formula & space group & system & functional & outer atoms move out from slab middle (H) [Å] \\
\hline
C10H12CuN4O4 & P21/c & (010) surface, ending in H over C, H, C, H, C and N & r2SCAN+rVV10 & -0.06 \\